compound, space group, case, method, remark, result
Sr2CoWO6, I4/m, "(100) surface, 8.3 Å film", HSE06, not the ground state, largest atomic spin magnetic moment 2.647 Bohr magnetons
plutonium trichloride, P6_3/m, "(0001)-oriented surface, 6.2 Å thin film", r2SCAN, doubtful: the cell isn't fully relaxed, "near-Fermi-level density of states (DOS, window half-width ≈ 0.2 eV) 1.156 states/eV per atom; near-EF spin polarization 100 %; largest atomic spin magnetic moment 4.924 Bohr magnetons"
Ti2RuB2, P4/mbm, "(100)-oriented surface, 5.8 Å thin film", r2SCAN, -, WF 3.81 eV
Mg2Zn5STe6, R3m, "neutral Zn-on-Mg antisite defect (next to 1 S and 3 Te), 42-site supercell, all Δμ = 0 relative to the elemental phases", PBEsol, -, formation energy E_f 0.82 eV
AgZn2AlS4, I-42m, "Sn incorporated on the Al sublattice, 1 out of 4", HSE06, -, computed widest band gap in the vicinity of the Fermi level 1.904 eV; computed energy gap between occupied and unoccupied states 0.000 eV
MgSc3S, Pm-3m, "Fe incorporated on the Mg sublattice, 1 out of 8", HSE06, doubtful, "near-Fermi-level density of states (DOS, window half-width ≈ 0.4 eV) 0.582 states/eV per atom"
Ca2Rh3Ni, R-3m, "Pt substituting for Ni, 1 in 4", HSE06, -, "near-Fermi-level density of states (DOS, window half-width ≈ 0.4 eV) 0.533 states/eV per atom"
ordered MgSc2Sn1.5Si0.5, Amm2, -, PET-OMat-S (machine-learned potential), -, formation enthalpy -0.52 eV atom⁻¹